First-principles data

AuS in C2/m by AM05 -> computed band gap 0.61 eV
CaCuPtSi2 in I-4m2, (001) biaxial strain, ε = +2.4% by PBEsol -> lowest zone-center optical phonon frequency (negative if imaginary) 71.41 cm⁻¹
Mg2ZnO3 in P-3m1, lattice parameters set to Mg2CdO3 values by GLLB-SC -> computed smallest direct gap 4.772 eV
In2Pd3Zn in P4/mmm, lattice parameters set to Mg2Pd3Zn values by HSE06 -> computed band gap 0.00 eV
LaPd2Ag3 in P6/mmm by OFR2 -> average volume per atom 19.3 A^3/atom
La4Ag2O in I4/mmm, on the lattice of La4Cu2O by PBEsol -> mean nearest-neighbor separation 2.567 angstrom, average distance from the Ag site to its 5 nearest neighbors 2.995 angstrom
KZn2AlS4 in I-42m by PET-MAD-S 1.6 (machine-learned potential) -> θD from the mean sound velocity 266.6 K
Ga2AlBSb4 in P-42m by HSE06 -> average volume per atom 26.0 A^3/atom
VNi in P2/m, lattice parameters set to VRh values by HSE06 -> computed band gap 0.00 eV
PbCdSn2Se4 in C2/m by PBEsol -> lowest zone-center optical phonon frequency (negative if imaginary) 50.95 cm⁻¹
La2GaAl2Ge in P-6m2 by HISS+SOC -> lowest zone-center optical phonon frequency (negative if imaginary) 39.64 cm⁻¹
Ga5P2As2Sb in R3m by PBE0 -> computed smallest direct gap 1.178 eV
PbCd3Se2Te2 in Cm by HSE06 -> electron effective mass 0.25 m₀
ordered EuSe0.5Te0.5 in Pmmn by PBEsol (remark: doubtful) -> DOS within ~0.2 eV of EF 1.745 states/eV per atom
chalcopyrite AgAlS2 in I-42d, +2.4% biaxial strain in the (110) plane, other dimensions held by r²SCAN -> lowest zone-center optical phonon frequency (negative if imaginary) 39.12 cm⁻¹
Sr2PtPd in Fm-3m by PBEsol -> formation enthalpy -0.57 eV per atom